DFT results

| Crystal | Theory | Conduction-band effective mass [mₑ] |
|---|---|---|
| vacancy-ordered double perovskite rubidium hexachloropalladate(IV) | DFT-LDA | 0.79 |